DFT-PBEsol predicts that Ti5MoN6 (space group P-62m) has a formation energy per atom of -1.48 eV/atom.
DFT-PBEsol predicts that BaSr2Lu4O9 (space group R3) has a formation energy per atom of -3.29 eV/atom.
DFT (LDA) gives ordered InP0.5Sb0.5 (space group I-42d) a formation energy per atom of -0.13 eV/atom.
optPBE-vdW predicts that ordered Ti0.25Hf0.75S1.25Se0.75 (space group P3m1) has a formation energy per atom of -1.54 eV/atom.